DFT results

## (101̄1) BaCa₂P₂ surface (space group P3̄m1), slab thickness = 14.5 Å
vdW-DF2 results
electron affinity (EA): 2.3 eV

## (110) L21 TiCo₂Al surface, slab thickness = 4.1 Å
WC results
average DOS within approximately ±0.2 eV of the Fermi level: 0.702 states/eV per atom
maximum atom-resolved spin moment: 0.000 Bohr magnetons

## In2S3 (space group R-3c), Fe substituting for In, 1 in 16
r²SCAN results
length of lattice vector a: 6.573 angstrom
cell length c: 17.67 angstrom
doped-site bond distance d_avg, averaged over the 6 nearest neighbours: 2.512 angstrom
lattice volume change on a per-atom basis: -1.215 %

## CaFe2Si2 (space group I4/mmm), (101) surface, 7.2 Å film
PBEsol results
work function φ: 4.4 eV

## Heusler MgNi₂In (space group Fm3̄m)
LDA results
average DOS within approximately ±0.2 eV of the Fermi level: 0.560 states/eV per atom
mean Fermi velocity ⟨vF⟩: 6.029 10⁵ m/s

## SrPdBi₂O₆ (space group R3), silicon replacing bismuth (SiBi) (site 2 of 2), 1 out of 8
HSE06 results
calculated largest Eg near the Fermi energy: 1.154 eV
calculated ε(lowest unoccupied) − ε(highest occupied): 0.233 eV
net magnetic moment of the simulation cell (spin only): 1 Bohr magnetons
maximum atom-resolved spin moment: 0.230 Bohr magnetons

## ScPd₆Pb₂ (space group P6̄2m)
r²SCAN results
cell volume per atom: 18 Å3/atom

## KNaLi2Ti2Cr2Se8 (space group C2/m)
r²SCAN results
cell volume per atom: 21 Å3/atom

## Mg₃Pt₁₂Bi (space group P4/mmm), zinc replacing platinum (ZnPt) (site 3 of 5), 1 out of 24
r2SCAN+rVV10 results
average DOS within approximately ±0.4 eV of the Fermi level: 0.563 states/eV per atom

## (010) Y₆RhZn₅ surface (space group Cmmm), slab thickness = 14.8 Å
HSE06 results
remark: doubtful: it includes the strain energy of another functional's geometry
surface energy per unit area: 1.2 J/m^2

## HfZrTiTe4Se2 (space group Cm)
LDA results
remark: doubtful: it includes the strain energy of another functional's geometry
HfZrTiTe₆–HfZrTiSe₆ mixing energy (Cm endmembers as reference): -2.266 meV/atom

## Hf₂Rh₂In (space group P4/mbm)
PET-MAD-S 1.6 (machine-learned potential) results
cell volume per atom: 18 Å3/atom